{"formula": "tetragonal BaPbUCoO6", "sg": "I-4m2, No. 119", "xc": "PBEsol+SOC", "net magnetic moment [μB per atom]": 0.1}
{"formula": "NdSiO", "sg": "C2/m", "xc": "r2SCAN", "remark": "not the ground state", "net magnetic moment [μB per atom]": 0.0}
{"formula": "tetragonal ErSc2Ga4", "sg": "I4/mmm, No. 139", "xc": "PBEsol", "net magnetic moment [μB per atom]": 0.4}
{"formula": "tetragonal Mn3Co4Ga", "sg": "P4/mmm, No. 123", "xc": "r2SCAN", "net magnetic moment [μB per atom]": 1.6}
{"formula": "cubic RbNaMnH6", "sg": "F-43m, No. 216", "xc": "TASK", "net magnetic moment [μB per atom]": 0.3}
{"formula": "cubic V3NiN", "sg": "Pm-3m, No. 221", "case": "with the lattice vectors of V3PtN", "xc": "HSE06", "net magnetic moment [μB per atom]": 0.7}
{"formula": "Fe2NiB", "sg": "I-4", "case": "-0.5% uniaxial strain along [001]", "xc": "r2SCAN", "net magnetic moment [μB per atom]": 1.4}
{"formula": "rhombohedral TaAlCo3Ni", "sg": "R3m, No. 160", "xc": "r2SCAN", "net magnetic moment [μB per atom]": 0.6}
{"formula": "trigonal CoBi2O6", "sg": "P-31m, No. 162", "xc": "HSE06", "net magnetic moment [μB per atom]": 0.3}
{"formula": "monoclinic VCdBr4", "sg": "C2/m, No. 12", "case": "↑↑↓", "xc": "LDA", "net magnetic moment [μB per atom]": 0.2}
{"formula": "Cr2AgSe4", "sg": "Fd-3m", "case": "spins parallel", "xc": "BEEF-vdW", "net magnetic moment [μB per atom]": 0.8}
{"formula": "tetragonal Ti5Co4Al", "sg": "P4/mmm, No. 123", "xc": "r2SCAN", "remark": "doubtful", "net magnetic moment [μB per atom]": 0.4}
{"formula": "LaCoO3", "sg": "P4/mbm", "xc": "WC", "net magnetic moment [μB per atom]": 0.3, "lab value": "LaCoO3 (phase not stated): saturation moment per atom = 0.12 μB (10 K, tensile-strained epitaxial film on LSAT(110), magnetization curve)"}
{"formula": "trigonal VZrS2Se2", "sg": "P-3m1, No. 164", "case": "at a pressure of 2 GPa", "xc": "rev-vdW-DF2", "net magnetic moment [μB per atom]": 0.2}
{"formula": "tetragonal ErIrSi3", "sg": "I4mm, No. 107", "case": "uniaxial strain ε = +1.6% along [001]", "xc": "PBEsol", "net magnetic moment [μB per atom]": 0.5}
{"formula": "tetragonal Fe3Co4Sn", "sg": "P4/mmm, No. 123", "xc": "AM05", "net magnetic moment [μB per atom]": 1.7}
{"formula": "tetragonal CrAu4Mg3", "sg": "I4/mmm, No. 139", "xc": "PBEsol", "remark": "not the ground state", "net magnetic moment [μB per atom]": 0.5}
{"formula": "trigonal Co5NiCu4", "sg": "P3m1, No. 156", "xc": "optB86b-vdW", "net magnetic moment [μB per atom]": 0.8}
{"formula": "tetragonal MnSnGe", "sg": "I4mm, No. 107", "xc": "PBEsol+SOC", "net magnetic moment [μB per atom]": 0.9}
{"formula": "Fe4Co2PdNi", "sg": "P4mm", "case": "at 6 GPa", "xc": "LDA (VWN)", "net magnetic moment [μB per atom]": 1.9}
{"formula": "cubic ZrCuF6", "xc": "LAK", "net magnetic moment [μB per atom]": 0.1}
{"formula": "orthorhombic copper germanate", "case": "+3% shear deformation between [001] and [100]", "xc": "OFR2", "net magnetic moment [μB per atom]": 0.2}
{"formula": "Lu3Co2Zn", "sg": "P4/mmm", "case": "on the lattice of Y3Co2Zn", "xc": "GAM", "net magnetic moment [μB per atom]": 0.1}
{"formula": "rhombohedral FeAu", "sg": "R-3m, No. 166", "case": "ferromagnetically ordered", "xc": "PBEsol+SOC", "net magnetic moment [μB per atom]": 1.4}